Calculated properties

- RuIn3 (P42/mnm), +1.5% biaxial strain in the (110) plane, other dimensions held: DFT-HSE06 calculated smallest direct gap 1.038 eV, strain energy 5.783 meV/atom, mean biaxial stress (tension positive) 3.192 GPa
- tetragonal magnesium scandium aluminum telluride MgScAlTe4 (I-4, tetragonal): GLLB-SC hole effective mass (harmonic mean over directions) 1.044 m_e
- 6H-ZnS: DFT-r2SCAN calculated band gap E_g 2.74 eV [expt.: band gap 3.84 eV (6H)]
- trigonal ordered NbS0.5Se0.5Te (P3m1, trigonal), (0001) plane strained biaxially by +1%: SCAN+rVV10 density of electronic states g(E) within roughly 0.4 eV on either side of the Fermi level 0.725 states/eV per atom
- Rb2PbSe2 (Ibam), on the lattice of Rb2PbTe2: DFT-PBEsol hole effective mass (harmonic mean over directions) 2.564 m_e
- monoclinic cadmium tin telluride CdSn5Te6 (C2/m, monoclinic), (001) plane strained biaxially by +3%: MACE-MPA-0 (machine-learned potential) V/N 32.9 Å^3/atom
- Ge2Sn2S5Se3 (P3m1), at 2 GPa: HSE06+D3 calculated smallest direct gap 1.399 eV
- hexagonal ruthenium iodide RuI3 (P6_3/mcm, hexagonal), under +3% shear between [0001] and [1-100]: DFT (LDA) density of electronic states g(E) within roughly 0.2 eV on either side of the Fermi level 0.889 states/eV per atom, strain energy 0.515 meV/atom, shear stress 0.199 GPa